We ran DFT (r2SCAN) on Al impurity on a mixed (Ge,Si) site at the interface between NiSi0.5Ge0.5(010) and Si0.5Ge0.5(001) (1.62×10¹⁴ per cm²) (remark: an idealized interface; this method failed its lab check) and found that its energy for Ge-site substitution in the Si0.5Ge0.5 interior with respect to the main interfacial site is 1.39 eV, its energy for Si-site substitution in the Si0.5Ge0.5 interior with respect to the main interfacial site is 1.36 eV, its energy for Si-site substitution in the seventh Si0.5Ge0.5 atomic plane with respect to the main interfacial site is 1.34 eV, its energy on the Ge site in the third Si0.5Ge0.5 atomic layer relative to the main interface site is 1.14 eV, its site energy w.r.t. the main interface site (substituting for Ge, 1st Si0.5Ge0.5 atomic layer) is 0.55 eV and its energy change on moving the impurity from the main interface site to the Ge site in the second atomic layer of NiSi0.5Ge0.5 is 0.46 eV.
We ran r2SCAN with HSE06 band edges on a largely disordered Lu3Ru gate on HfO2 (remark: a learned potential made the glass; doubtful) and found that its p-type barrier height is 4.683 eV.
We ran DFT (r2SCAN) on (110)-oriented MoSi2 contact on (001)-oriented silicon, with tin substituted for silicon at the interface (1.12×10¹⁴ per cm²) (remark: an idealized interface; this method failed its lab check) and found that its ΔE_seg (bulk Si → interface) is -0.41 eV, its energy to transfer the dopant from the MoSi2 interior to the interface is -1.83 eV, its dopant energy difference (MoSi2 interior minus Si interior) is 1.43 eV and its electron Schottky barrier height shift, doped minus undoped is -0.04 eV.
When a film of Hf5Sn3 on SiGe (110) is calculated with r2SCAN with HSE06 band edges (remark: this method failed its lab check), the n-type barrier height is 0.89 eV and the p-type barrier height is 0.14 eV.